Calculated properties

F-43m InP(100) on Cmcm DyCl3(001), fit 2 by r2SCAN+rVV10 => separation work 0.181 J/m2, shortest nearest-neighbor distance across the interface 3.15 Å, potential step due to the interface dipole 0.386 eV